Calculated properties

* tetragonal Hf4Pt4TlInSb2 (I-4, tetragonal): HSE06 formation energy -1.06 eV per atom
* rhombohedral Sr2IrPt (R3m, rhombohedral): HSE06 (remark: doubtful: it includes the strain energy of another functional's geometry) formation energy -0.50 eV per atom
* orthorhombic Cd4AsSe2I (Ama2, orthorhombic): MACE-MPA-0+D3(BJ) (machine-learned potential) formation energy -0.44 eV per atom
* cubic double perovskite Sr2ZnWO6: r2SCAN+rVV10 formation energy -2.76 eV per atom